With r2SCAN+rVV10, we obtain for the etch reaction ZrF4(s) + 3 Hdmae(g) → ZrF(dmae)3(g) + 3 HF(g) (dmae = 2-dimethylaminoethoxide) of ZrF4 in its bulk form in C2/c an overall reaction energy per atom removed of 2.63 eV.
With r2SCAN+rVV10, we obtain for the reaction Cd* + 2 F* + 2 NH3(g) → Cd vacancy + CdF2(NH3)2(g) at a top Cd atom (originally bonded to 7 F) on CdF2(111) (1.50 nm² cell) (remark: not checked against measurements) an overall reaction energy per atom removed of 3.16 eV.